DFT-PBEsol predicts that the (010) surface plane of FeGaPt₃ in C2/c (d_slab = 7.2 Å) has a surface energy of 2.19 J/m2.
DFT-PBEsol predicts that the (110) surface plane of In₄MgSr₅ in P4/mmm (d_slab = 5.7 Å) has a surface energy of 0.58 J/m2.
PET-OMAD-S (machine-learned potential) gives the (001) surface plane of Cu₂Mg₄Y₃ in C2/m (d_slab = 7.6 Å) a surface energy of 0.73 J/m2.
r2SCAN+rVV10 predicts that the (101) surface plane of AlGaSe₄Sr in P4/nbm (d_slab = 4.8 Å) has a surface energy of 0.42 J/m2.
DFT-PBEsol predicts that the (110) surface plane of CrO₄Sc in I4₁/amd (d_slab = 4.8 Å) has a surface energy of 0.72 J/m2.
optPBE-vdW gives the (110) surface plane of Cl₆FeFr₂Na in Fm3̄m (d_slab = 14.6 Å) (remark: doubtful: it includes the strain energy of another functional's geometry) a surface energy of 0.33 J/m2.
DFT-r2SCAN predicts that the (100) surface plane of As₂In₃P in I4̄m2 (d_slab = 4.3 Å) has a surface energy of 0.50 J/m2.
DFT-HSE06 predicts that the (110) surface plane of Br₂CsF₂Rb in I4mm (d_slab = 11.8 Å) has a surface energy of 0.07 J/m2.
HSEsol predicts that the (101) surface plane of Bi₂SiTi₄ in I4/mcm (d_slab = 11.1 Å) (remark: doubtful: it includes the strain energy of another functional's geometry) has a surface energy of 1.57 J/m2.
DFT-PBEsol gives the (110) surface plane of AlMo₂Ti in F4̄3m (d_slab = 11.0 Å) a surface energy of 2.26 J/m2.
r2SCAN+D3(BJ) gives the (11-20) surface of Pt2AgCu4 in R3m (4.0 Å film) a surface energy of 2.24 J/m2.
DFT-r2SCAN gives the (10-11) surface of SrMg2As2 in P-3m1 (10.1 Å film) a surface energy of 0.56 J/m2.
DFT (LDA) gives the (112̄0) surface plane of Ag₂GaSc₄Zn in R3̄m (d_slab = 11.8 Å) (remark: doubtful: it includes the strain energy of another functional's geometry) a surface energy of 1.44 J/m2.
DFT (LDA) predicts that the (112̄0) surface plane of Ca₂MgS₃ in P3̄m1 (d_slab = 9.7 Å) (remark: doubtful: it includes the strain energy of another functional's geometry) has a surface energy of 1.14 J/m2.
r2SCAN+SOC predicts that the (100) surface plane of Pd₅Sn in Cmmm (d_slab = 8.0 Å) (remark: doubtful: it includes the strain energy of another functional's geometry) has a surface energy of 1.48 J/m2.
DFT-r2SCAN predicts that the (101̄0) surface plane of AuCu₂Y₄Zn in R3̄m (d_slab = 7.1 Å) has a surface energy of 1.26 J/m2.
DFT-r2SCAN gives the (100) surface plane of CrNi₃Pt in C2/m (d_slab = 6.3 Å) a surface energy of 2.24 J/m2.
mBEEF gives the (110) surface of LiTl in Pm-3m (16.9 Å film) (remark: doubtful: it includes the strain energy of another functional's geometry) a surface energy of 0.45 J/m2.
DFT (LDA) predicts that the (001) surface of TiTa in P4/nmm (12.9 Å film) (remark: doubtful: it includes the strain energy of another functional's geometry) has a surface energy of 1.79 J/m2.
HSEsol predicts that the (112̄0) surface plane of LaSe₅Y₄ in R3̄m (d_slab = 4.0 Å) (remark: doubtful: it includes the strain energy of another functional's geometry) has a surface energy of 0.99 J/m2.
DFT-r2SCAN predicts that the (101) surface plane of Ga₃Zr₅ in I4/mcm (d_slab = 7.2 Å) has a surface energy of 1.77 J/m2.
DFT-r2SCAN gives the (110) surface plane of HfInSc₂ in P4/mmm (d_slab = 6.9 Å) a surface energy of 1.32 J/m2.
DFT-HSE06 gives the (100) surface of In4SbSe3 in I4/mmm (11.8 Å film) (remark: doubtful: it includes the strain energy of another functional's geometry) a surface energy of 0.23 J/m2.
mBEEF gives the (001) surface plane of AgSrTe₃V in P2₁/m (d_slab = 9.4 Å) (remark: doubtful: it includes the strain energy of another functional's geometry) a surface energy of 0.25 J/m2.